DFT results

crystal; theory; remark; result
lone Mo adatom on 3% biaxially compressed Cu(100); r2SCAN+rVV10; -; "d(ad–Cu), shortest, most stable site 2.61 Å; vertical distance above the outermost atom of the clean surface, at the minimum-energy site 1.96 Å; q_Bader at the most stable adsorption site 0.38 e; Hirshfeld spin moment (absolute value) of the adsorbed atom at its global-minimum adsorption site 4.05 Bohr magnetons"
single Cu adatom on a pseudomorphic Cu monolayer on Mo(110); r2SCAN+rVV10; the added element's arrangement is assumed; "dTS(ad–Cu), shortest, lowest-barrier hop 2.28 Å; Δz from the clean surface's topmost atom, at the saddle point of the hop with the lowest activation energy 1.53 Å; Bader charge at the saddle point of the lowest-barrier hop -0.08 e; size of the adatom's Hirshfeld spin moment at the activated state of the easiest hop 0.00 Bohr magnetons"
one ruthenium adatom on a 1×1 commensurate copper overlayer two atomic layers thick on Ir(111); r2SCAN+rVV10; the added element's arrangement is assumed; "dTS(ad–Cu), shortest, lowest-barrier hop 2.38 Å; Δz from the clean surface's topmost atom, at the saddle point of the hop with the lowest activation energy 1.62 Å; Bader charge at the saddle point of the lowest-barrier hop 0.01 e; size of the adatom's Hirshfeld spin moment at the activated state of the easiest hop 2.48 Bohr magnetons"
one ruthenium adatom on a 1×1 commensurate copper overlayer two atomic layers thick on Rh(111); PBEsol; the added element's arrangement is assumed; "d(ad–Cu), shortest, most stable site 2.31 Å; vertical distance above the outermost atom of the clean surface, at the minimum-energy site 1.03 Å; q_Bader at the most stable adsorption site -0.08 e; Hirshfeld spin moment (absolute value) of the adsorbed atom at its global-minimum adsorption site 1.49 Bohr magnetons"
single W adatom on W(110) with a 3:1 W:Cu mixed surface layer; r2SCAN+rVV10; the added element's arrangement is assumed; "d(ad–Cu), shortest, most stable site 2.41 Å; vertical distance above the outermost atom of the clean surface, at the minimum-energy site 1.58 Å; q_Bader at the most stable adsorption site -0.13 e; Hirshfeld spin moment (absolute value) of the adsorbed atom at its global-minimum adsorption site 0.00 Bohr magnetons"
a single Cu adatom on two layers of pseudomorphic Cu on Co(0001); RPBE; the added element's arrangement is assumed; "dTS(ad–Cu), shortest, lowest-barrier hop 2.37 Å; Δz from the clean surface's topmost atom, at the saddle point of the hop with the lowest activation energy 1.90 Å; Bader charge at the saddle point of the lowest-barrier hop 0.05 e; size of the adatom's Hirshfeld spin moment at the activated state of the easiest hop 0.03 Bohr magnetons"